Task: estimate the hybrid DFT (HSE06) result for the Mg interstitial in bixbyite indium oxide (No. 206) (chemical potentials referenced to the elemental phases) (remark: a lower state may be missing; not checked against measurements).
Answer: formation energy with Fermi level in mid gap -2.97 eV, most stable charge with Fermi level in mid gap 2 e and formation energy with Fermi level at valence band top (charge +2) -5.58 eV

Task: estimate the r2SCAN with HSE06 band edges result for Al on Sc's site in cubic Sc2O3 (Ia-3) (on the 8a site with 6 O neighbours at a mean 2.12 Å, with the pure elements as reservoirs) (remark: not checked against measurements).
Answer: formation energy with Fermi level in mid gap 2.02 eV and most stable charge with Fermi level in mid gap 0.00 e

Q: What does hybrid DFT (HSE06) give for a substitutional Si impurity at the In site in In3AlAs4 (No. 215) (ordered alloy, chemical potentials referenced to the elemental phases) (remark: not checked against measurements)?
A: The formation energy with Fermi level in mid gap is 0.57 eV, the most stable charge with Fermi level in mid gap is 1 e and the formation energy with Fermi level at valence band top (charge +1) is 0.05 eV.

Task: estimate the rev-vdW-DF2 with HSE06 band edges result for a substitutional In impurity at the Ba site in tetragonal barium titanate (chemical potentials referenced to the elemental phases) (remark: the perfect host is probably unstable at 0 K; not checked against measurements).
Answer: formation energy with Fermi level in mid gap 4.85 eV and most stable charge with Fermi level in mid gap 1 e

Task: estimate the r2SCAN with HSE06 band edges result for interstitial Mg in zinc-blende ZnSe (F-43m) (with the pure elements as reservoirs) (remark: a lower state may be missing; not checked against measurements).
Answer: formation energy with Fermi level in mid gap 0.31 eV and most stable charge with Fermi level in mid gap 2 e

Task: estimate the rev-vdW-DF2 with HSE06 band edges result for a substitutional W impurity at the Ga site in corundum-type gallium oxide (chemical potentials referenced to the elemental phases) (remark: not checked against measurements).
Answer: formation energy with Fermi level in mid gap -0.92 eV and most stable charge with Fermi level in mid gap 3 e

Q: What does hybrid DFT (HSE06) give for Si on Hf's site in HfZrO4 (Cmmm) (with the pure elements as reservoirs) (remark: a hybrid suits this metal reservoir poorly; not checked against measurements)?
A: The formation energy with Fermi level in mid gap is 4.52 eV, the most stable charge with Fermi level in mid gap is 0.00 e, the formation energy with Fermi level at valence band top (charge 0) is 4.52 eV and the formation energy with Fermi level at valence band top (charge -2) is 14.47 eV.

Q: What does rev-vdW-DF2 with HSE06 band edges give for a substitutional B impurity at the O site in B1 magnesium oxide (chemical potentials referenced to the elemental phases) (remark: an unsure finite-size correction; not checked against measurements)?
A: The formation energy with Fermi level in mid gap is 10.73 eV and the most stable charge with Fermi level in mid gap is 3 e.

Task: estimate the rev-vdW-DF2 with HSE06 band edges result for the K interstitial in zinc orthostannate (No. 91) (chemical potentials referenced to the elemental phases) (remark: a lower state may be missing; not checked against measurements).
Answer: formation energy with Fermi level in mid gap 1.05 eV and most stable charge with Fermi level in mid gap 1 e

Task: estimate the rev-vdW-DF2 with HSE06 band edges result for the Li interstitial in InAl7N8 (No. 8) (ordered alloy, chemical potentials referenced to the elemental phases) (remark: a lower state may be missing; not checked against measurements).
Answer: formation energy with Fermi level in mid gap 0.55 eV and most stable charge with Fermi level in mid gap 1 e

Q: What does rev-vdW-DF2 with HSE06 band edges give for Ru on B's site in BN (F-43m) (with the pure elements as reservoirs) (remark: not converged with the cell's size; not checked against measurements)?
A: The formation energy with Fermi level in mid gap is 10.66 eV and the most stable charge with Fermi level in mid gap is 1 e.

Q: What does r2SCAN with HSE06 band edges give for a substitutional Bi impurity at the C site in 4H-silicon carbide (2b site, 4 Si neighbours, mean distance 1.88 Å, μ_i = μ_i(elemental phase)) (remark: not converged with the cell's size; not checked against measurements)?
A: The formation energy with Fermi level in mid gap is 8.90 eV and the most stable charge with Fermi level in mid gap is 1 e.

Q: What does r2SCAN+rVV10 with HSE06 band edges give for a substitutional Sn impurity at the Se site in 2H-tungsten diselenide (chemical potentials referenced to the elemental phases) (remark: not checked against measurements)?
A: The formation energy with Fermi level in mid gap is 3.21 eV and the most stable charge with Fermi level in mid gap is -1 e.

Q: What does r2SCAN with HSE06 band edges give for a substitutional Se impurity at the O site in m-hafnium oxide (at the 4e position with 3 Hf and 1 O nearest neighbours, average bond length 2.19 Å, under the growth conditions giving the lowest formation energy, Δμ(Se) = 0 eV, Δμ(O) = -3.38 eV vs. the elemental references) (remark: not checked against measurements)?
A: The formation energy with Fermi level in mid gap is 3.36 eV.

Q: What does r2SCAN with HSE06 band edges give for a substitutional Hf impurity at the Pb site in macedonite (lead titanate) (chemical potentials referenced to the elemental phases) (remark: not checked against measurements)?
A: The formation energy with Fermi level in mid gap is -5.45 eV and the most stable charge with Fermi level in mid gap is 2 e.

Task: estimate the rev-vdW-DF2 with HSE06 band edges result for the Ag interstitial in zincblende indium arsenide (No. 216) (chemical potentials referenced to the elemental phases) (remark: a lower state may be missing; not checked against measurements).
Answer: formation energy with Fermi level in mid gap 0.86 eV and most stable charge with Fermi level in mid gap 1 e